Compound	Functional	Adatom–Pd bond length (shortest) at the lowest-barrier diffusion transition state [Å]	Adatom height at the transition state of the easiest hop, relative to the clean surface's outermost atom [Å]	QTAIM (Bader) charge at the saddle point of the lowest-barrier hop [e]	Magnitude of the adatom's Hirshfeld spin moment at the transition state of the lowest-barrier hop [Bohr magnetons]
single Pt atom adsorbed on Pd(100)	GGA-PBEsol	2.44	1.81	-0.17	0.00